Calculated properties

## silver at the (20-21)[1-210] symmetric tilt grain boundary in hcp ruthenium, one solute per 0.72 nm² of GB, occupying the most loosely packed Ru site
r2SCAN meta-GGA results
remark: this method missed its lab check
segregation energy from a substitutional site in bulk Ru (negative if bound): -1.02 eV

## polar orthorhombic (Pca21) HfO2 with Gd on 12.5% of the cation sites and compensating vacancies on 3.12% of the O sites, (111) film at 0% biaxial strain, one quasi-random Hf28Gd4O62 cell, uniform polarization reversal with oxygen crossing the cation planes, through Pbcm
r2SCAN meta-GGA results
remark: the same calculation in r2SCAN+rVV10 missed its lab check; real films switch at far lower fields
intrinsic coercive field from the path's steepest slope (forward): 23.6 MV/cm
intrinsic coercive field from the path's steepest slope (backward): 30.6 MV/cm

## amorphous In-Ga oxide (In:Ga = 1:2), Ga atom (neighbours O at 1.87, 1.88, 1.92, 1.96 and 2.13 Å; nearest metal In at 3.08 Å), defect-free, quenched sample 3
HSE06 ΔSCF on r2SCAN geometries results
remark: not checked against measurements; a learned potential made the glass
core-level Ga 2p binding-energy shift (relative to its element's mean in the defect-free film): -0.43 eV

## HF-mediated Si–N bond cleavage in the Si(NH2)2(OH)-NHSiH3 cluster model of SiN_x in water, 2 additional explicit water molecules, 1 M etchant, associative mechanism
DLPNO-CCSD(T)/CBS//B3LYP-D4 plus ωB97M-V/SMD solvation results
remark: this method missed its lab check; probably overstates the barrier, as another protonated group would leave first; a deeper minimum may come first, from which it would be higher; ωB97M-V's Si-N barriers are far below those from measured etch rates
Gibbs energy barrier at 25 °C (largest rise from the reactants or any minimum reached first): 53.3 kJ/mol
log10 of the Eyring rate per bond in s⁻¹ (25 °C, 1 mol/L of etchant): 3.5

## solid Y(thd)3(C7H10N2) (C7H10N2 has SMILES CN(C)c1ccncc1), molecular crystal, space group P21, 2 formula units per primitive cell, hypothetical crystal structure derived from that of the Tb analogue
rev-vdW-DF2 results
remark: this method missed its lab check on differences between like compounds; this functional's sublimation energies depend on the pseudopotentials
static sublimation energy (no vibrations): 217.9 kJ/mol
sublimation enthalpy at 298 K (estimated as the static energy minus 2RT): 212.9 kJ/mol
energy to separate the crystal into unrelaxed molecules: 238.9 kJ/mol
energy change of a free molecule on relaxing from its shape in the crystal: -21.0 kJ/mol

## reaction Rh(acac)(cod)* → Rh(CH3C(O)CHC(CH2)O)(cod)* + H* on Rh(111) precovered with 11.4 Al per nm², 1.57 nm² cell, acac: acetylacetonate, cod: 1,5-cyclooctadiene
harmonic transition-state theory on rev-vdW-DF2 results
remark: this method missed its lab check on clean surfaces' barriers; the layer has a lower arrangement that the search missed; the surface itself rearranges; the search may have missed a lower arrangement of the layer; may be too fast, as any rise to the separated fragments isn't counted
log10 of the reaction probability per collision from the gas (300 °C): 0.0

## the reaction Co(iPr-amd)2* → Co(CH3CH(CH3)NC(CH3)NC(CH3)CH3)(iPr-amd)* + H* on Co/Si-terminated CoSi(100) precovered with 5.1 Cl per nm², 1.56 nm² cell, iPr-amd: N,N'-diisopropylacetamidinate
harmonic transition-state theory on r2SCAN+rVV10//rev-vdW-DF2 results
remark: the same calculation in rev-vdW-DF2 missed its lab check on clean surfaces' barriers; the energy of spin polarization is rev-vdW-DF2's; includes a transfer of charge that depends on the cell, and is probably overstated; the slab's lower magnetic state isn't used; may be too fast, as any rise to the separated fragments isn't counted; may be off by tenths of an eV, from the treatment of spin; may be bound too weakly, as this method favours another spin
log10 of the forward rate constant in s⁻¹ (200 °C): 2.3
log10 of the forward rate constant in s⁻¹ (300 °C): 3.9
log10 of the forward rate constant in s⁻¹ (400 °C): 5.0

## substitutional B on Si sites at the WSi2(110)/TaN(0001) interface (tetragonal WSi2, Ta-terminated WC-type TaN), substituting at the most open Si lattice site, areal density one solute per 0.71 nm², 4:9 cell matching, rotation angle 0.2°, TaN in-plane strains of 3.1% and 2.3%
r2SCAN meta-GGA results
remark: not checked against measurements; an idealized interface, with no sites tried inside the TaN; the solute relaxes over 1 Å off that site
segregation energy from a substitutional site in bulk WSi2 (negative if bound): -0.52 eV

## bixbyite diindium trioxide in Ia-3, No. 206, Mn atom occupying an In lattice site (Mn(In)), 6-coordinate In site, mean In–O bond length 2.19 Å, spin-only moments 3 μB (charge +1) and 4 μB (charge 0), charge +1 in a higher-lying local minimum
HSE06 hybrid DFT results
mass-weighted displacement ΔQ between the charge states (+1/0): 2.50 amu^½ Å
largest displacement of an atom between the charge states (+1/0): 0.30 Å

## GaP (gallium monophosphide), Au atom occupying a Ga lattice site (Au(Ga)), charge -1, spin 1/2, about Cs symmetry, nucleus: Ga with 4 P at 2.35 to 2.38 Å, 5.87 Å from the atom with the most spin, mean of 2 alike
r2SCAN on HSE06 geometries results
remark: the isotropic part lacks core polarization; in a test radical the isotropic part was over 25% off the all-electron value
isotropic ⁶⁹Ga hyperfine coupling a: 35.6 MHz
axial ⁶⁹Ga hyperfine coupling b (A∥ = a + 2b): 5.50 MHz

## bare Ta(110), Si atom (in SiH; bonded to H, and to 4 Ta of the surface) of reacted SiH2I2 (split into SiH (on Ta), H (on Ta) and 2 × I (on Ta)), coverage 0.81 per nm²
r2SCAN ΔSCF on r2SCAN+rVV10 geometries results
remark: not checked against measurements; other products may be lower
core-level Si 2p3/2 binding-energy shift (relative to Si bonded to 2 H and 2 I in gaseous SiH2I2, after adding the adsorbate-free surface's work function): -4.91 eV
initial-state part of the Si 2p3/2 shift (relative to Si bonded to 2 H and 2 I in gaseous SiH2I2, after adding the adsorbate-free surface's work function): -1.79 eV
final-state (screening) part of the Si 2p3/2 shift (relative to Si bonded to 2 H and 2 I in gaseous SiH2I2, after adding the adsorbate-free surface's work function): -3.12 eV

## GaN (gallium mononitride), La atom occupying a Ga lattice site (La(Ga)), +1 charge state with 1 unpaired spin, without phonon-carrier scattering, isotropic average
HSE06 (partly with r2SCAN force constants) + T-matrix and Boltzmann transport results
remark: the same calculation in r2SCAN missed its lab check on dopants that give free carriers; the defect's scattering is probably a little low; leaves out scattering by the defect's spin or reorientation; rough, as its electronic state depends on the k-points
threshold defect concentration (lowering the lattice thermal conductivity at 300 K by 10%): 1.6e+18 cm⁻³
threshold defect concentration (lowering the lattice thermal conductivity at 300 K by 50%): 3.3e+19 cm⁻³

## RuCp2 adsorbed on bare α-Al2O3(1-102), molecularly adsorbed at 0.82 per nm²
RPBE-D3//r2SCAN+rVV10 results
remark: not checked against measurements
adsorption energy (negative if bound): -0.77 eV

## gallium zinc oxide (amorphous, 1 Ga per 5 Zn), O atom (bonded to 2 Ga and 1 Zn; 3.68 Å from the defect) at an O vacancy (charge +2; the missing O was bonded to 1 Ga and 3 Zn; nearest metals Zn at 2.2 Å, Zn at 2.4 Å, Zn at 2.8 Å, Ga at 2.9 Å and Ga at 3.1 Å)
r2SCAN meta-GGA results
remark: such values missed their lab check; a learned potential made the glass; includes a lasting rearrangement of the glass
quadrupole coupling C_Q of ¹⁷O: 5.47 MHz
field-gradient asymmetry η: 0.68

## hydroxylated monoclinic HfO2(001), with 7.6 bridging OH per nm², C atom (bonded to O and 2 C; one of 2 alike) of intact adsorbed acetylacetone (enol), coverage 0.95 per nm²
PBEsol ΔSCF on r2SCAN+rVV10 geometries results
remark: not checked against measurements; at best metastable, as a reacted form is lower; less sure, as electrons probably drifted into a level that the hole pulls down
core-level C 1s binding-energy shift (relative to C bonded to O and 2 C in gaseous Hacac, C-O 1.25 Å, C-C 1.43 to 1.50 Å): -0.47 eV

## low-density amorphous InGaZnO4 (5.53 g/cm³), In atom (bonded to 5 O and 1 H; to 6 O without the defect; 1.89 Å from the defect) at an O vacancy holding one H (charge -1; as H on metal; the missing O was bonded to 3 In and 1 Zn; nearest metals Zn at 2.1 Å, In at 2.3 Å, In at 2.5 Å, In at 2.5 Å and In at 2.8 Å)
HSE06 on r2SCAN geometries results
remark: such values missed their lab check, which had only other elements; a learned potential made the glass; it may ionize in a larger cell; metals trap two of the electrons, and in HSE06 such forms are almost never as stable as charge +1; the sign means little, as η is near 1
quadrupole coupling C_Q of ¹¹⁵In: -111 MHz

## amorphous InGaZnO_x (In/Ga/Zn molar ratio 2/1/2), O atom (bonded to 3 In and 1 Ga; 3.36 Å from the defect) at an O vacancy holding one H (charge -1; as H on metal; the missing O was bonded to 2 In and 1 Ga; nearest metals Ga at 1.6 Å, In at 1.6 Å, In at 2.8 Å, Ga at 3.2 Å and Zn at 3.5 Å)
HSE06 on r2SCAN geometries results
remark: such values missed their lab check; a learned potential made the glass; it may ionize in a larger cell; metals trap two of the electrons, and in HSE06 such forms are almost never as stable as charge +1
quadrupole coupling C_Q of ¹⁷O: 3.28 MHz

## loss of one F atom from adsorbed Al(CH3)F2 to the Pt(111) surface, leaving Al(CH3)F* and F*
harmonic transition-state theory on r2SCAN+rVV10//rev-vdW-DF2 results
remark: the same calculation in rev-vdW-DF2 missed its lab check on barriers
log10 of the reaction probability per collision from the gas (300 °C): 0.0

## amorphous In-Zn oxide (In:Zn = 1:3), metal with a share of the trapped electrons at an O vacancy holding one H (charge -1; with two electrons trapped on metals)
LAK on r2SCAN geometries results
remark: such values missed their lab check; a learned potential made the glass; most sites may ionize in a larger cell; some sites aren't minima in HSE06; some sites include a lasting rearrangement of the glass; most sites are probably less stable than at charge +1
size of the quadrupole coupling C_Q of ⁶⁷Zn (mean over 25 sites where that is Zn): 27.8 MHz
size of the quadrupole coupling C_Q of ⁶⁷Zn (lowest of 25 sites where that is Zn): 11.7 MHz
size of the quadrupole coupling C_Q of ⁶⁷Zn (highest of 25 sites where that is Zn): 45.5 MHz
scatter (1σ) of the size of the quadrupole coupling C_Q of ⁶⁷Zn (over 25 sites where that is Zn): 10.6 MHz
size of the quadrupole coupling C_Q of ⁶⁷Zn (mean over the 7 sites where it's bonded to 2 O): 41.4 MHz
size of the quadrupole coupling C_Q of ⁶⁷Zn (mean over the 3 sites where it's bonded to 2 O and 1 H): 23.7 MHz

## 4H-carborundum, Ta interstitial (Ta(i)), 4H phase, 1 × 10^20 cm^-3 of defects with charge +3, ignoring scattering by free carriers, mean over crystal directions
r2SCAN + T-matrix and Boltzmann transport results
remark: this method missed its lab check on dopants that give free carriers; the defect's scattering is probably a little low
reduction of the lattice thermal conductivity at 300 K: 77 %
added thermal resistivity at 300 K: 7.8 m K/kW

## rutile GeO2 in P42/mnm, vanadium (V, which isn't a vacancy) on Ge's site, charge -1, spin 1, about D2h symmetry, nucleus: Ge with 6 O at 1.85 to 1.93 Å, 3.42 Å from the atom with the most spin, mean of 4 alike
HSE06 hybrid DFT results
quadrupole coupling eQVzz/h of ⁷³Ge: 11.2 MHz
field-gradient asymmetry η: 0.56
net spin on the atom (in its Voronoi cell): 0.002 electrons
net s spin on the atom (in its PAW sphere): 0.002 electrons
net p spin on the atom (in its PAW sphere): 0.001 electrons

## Ni3Si (trinickel silicide) in Pm-3m, No. 221, bound S–vacancy pair, with the vacancy on the Ni site,
r2SCAN meta-GGA results
remark: not checked against measurements; the small cell strains the interstitial, raising its energy
log10 of the vacancies per host atom needed to trap half of the S (100 °C): -49.3
log10 of the vacancies per host atom needed to trap half of the S (400 °C): -27.7
log10 of the vacancies per host atom needed to trap half of the S (800 °C): -17.7

## GaAl3P4 in P-43m, Se on P's site, an ordered alloy
r2SCAN with HSE06 band edges results
remark: a further charge may be stable; this method missed its lab check
highest stable charge: 1 e
lowest stable charge: 0.00 e

## non-crystalline ZnSnO3, reaction Sn-O + NH3 → Sn-NH2 + H-O of one molecule with one Sn-O bond, at one 1.96 Å bond picked for a low transition state, with the attacked Sn bonded to 5 O, and the leaving O to 1 Sn and 2 Zn at angles of 110° and 112° to the bond, at the transition state
r2SCAN+rVV10 results
remark: a learned potential made the glass; other bonds change too; the attacked bond doesn't fully break; a higher saddle may lie on the way
distance from the attacked Sn to the leaving O: 2.23 Å
distance from the attacked Sn to the molecule's N: 2.05 Å
distance from the molecule's N to the transferred H: 1.52 Å
distance from the leaving O to the transferred H: 1.04 Å